* CuSe2 (Pnnm): r2SCAN DOS within ~0.4 eV of EF 0.482 states/eV per atom